Q: What does HSE06 with independent particles, at long wavelengths give for CeNi(BO3)2 [R-3] (wavelength: 589)?
A: The long-wavelength refractive index (HSE06-IPA) is 1.96 and the static birefringence Δn (HSE06, IPA) is 0.068.

Task: estimate the HSE06 result for Cs2CO3 [P2_1/c].
Answer: calculated min. direct gap 5.33 eV

Q: What does r²SCAN give for La3Ni4Si4 [Immm]?
A: The crystallographic density Dx is 6.24 g/cm3, the formation energy ΔEcp relative to the most competing phases is 12 meV per atom, the cohesive energy (E_coh) is 5.22 eV per atom and the DOS(EF) is 0.79 per eV per atom.

Task: estimate the r²SCAN result for Mn5Co3 [P4/mmm].
Answer: ΔEf -0.19 eV per atom